Calculated properties

orthorhombic RhPt₅ [Cmmm, orthorhombic] (+3% biaxial strain in (010), no Poisson relaxation) was studied in rMGGAC, where its density of states within about 0.2 eV of the Fermi energy equals 1.894 states/eV per atom. Within optB86b-vdW, tetragonal Cu₂Ag₂Zn [I4/mmm, tetragonal] (at the lattice parameters of Pd₂Ag₂Zn) is found to have a density of states within about 0.2 eV of the Fermi energy of 0.297 states/eV per atom. Within PBEsol+SOC, tetragonal VRu₂Zn [P4/mmm, tetragonal] is found to have a density of states within about 0.2 eV of the Fermi energy of 0.698 states/eV per atom and an average Fermi velocity of 3.365 10⁵ m/s. trigonal BaLa [P3̄m1, trigonal] (at the lattice parameters of BaSr) was studied in DFT-r2SCAN, where its density of states within about 0.2 eV of the Fermi energy equals 1.829 states/eV per atom. Within r2SCAN+SOC, monoclinic BaSrPtBr [P2₁/m, monoclinic] (at the lattice parameters of BaSrPtI) is found to have a density of states within about 0.2 eV of the Fermi energy of 0.414 states/eV per atom. trigonal ZrMoSe₃Te [P3m1, trigonal] was studied in rVV10, where its density of states within about 0.2 eV of the Fermi energy equals 0.450 states/eV per atom. cubic nickel germanide (NiGe) [P2₁3, cubic] was studied in revTPSS (remark: doubtful: the average over energy may be far from the value at the Fermi level itself, and can even change the other way), where its density of states within about 0.2 eV of the Fermi energy equals 0.413 states/eV per atom. Within LDA (VWN), hexagonal Cu₃Sn [P6₃/mmc, hexagonal] ((112̄0)-plane biaxial strain: +1.5%) (remark: doubtful) is found to have a density of states within about 0.2 eV of the Fermi energy of 0.285 states/eV per atom. Within HISS, tetragonal MgAg₂Sn [P4/mmm, tetragonal] is found to have a density of states within about 0.2 eV of the Fermi energy of 0.245 states/eV per atom. Within OFR2, Ti4NiPd [Cmmm] (on the lattice of Ti4PdAu) is found to have a density of states within about 0.2 eV of the Fermi energy of 0.898 states/eV per atom. Within DFT-r2SCAN, cubic TaW₂ [Fd3̄m, cubic] is found to have a density of states within about 0.2 eV of the Fermi energy of 0.774 states/eV per atom, an orientationally averaged unscreened plasma frequency of 4.297 eV and a ρ × λ (directional average) of 11.55 10⁻¹⁶ Ω m². MoN [P63/mmc] (-0.5% uniaxial strain along [0001]) was studied in rev-vdW-DF2, where its density of states within about 0.2 eV of the Fermi energy equals 0.387 states/eV per atom, its strain energy equals 0.563 meV per atom and its longitudinal stress in uniaxial tension (+) or compression (−) equals -3.277 GPa. Within r2SCAN+SOC, orthorhombic Sn₂Si₃ [Imm2, orthorhombic] is found to have a density of states within about 0.2 eV of the Fermi energy of 0.045 states/eV per atom. Within optB88-vdW, tetragonal MoRu₂Ag [P4/mmm, tetragonal] is found to have a density of states within about 0.2 eV of the Fermi energy of 1.247 states/eV per atom and an average Fermi velocity of 3.907 10⁵ m/s. Within DFT-HSE06, LaYGaZn [F-43m] is found to have a density of states within about 0.2 eV of the Fermi energy of 0.535 states/eV per atom, an average Fermi velocity of 4.285 10⁵ m/s, a modulus of rigidity (Hill average) of 38.24 GPa, a modulus of elasticity (Hill average) of 94.19 GPa, an elastic stiffness constant C11 of 91.85 GPa and an elastic stiffness constant C12 of 41.82 GPa. orthorhombic MgRhZn [Amm2, orthorhombic] ((100)-plane biaxial strain: +3%) was studied in DFT-PBEsol, where its density of states within about 0.2 eV of the Fermi energy equals 0.259 states/eV per atom, its strain energy equals 17.50 meV per atom and its avg. in-plane stress (+ = tension) equals 6.021 GPa.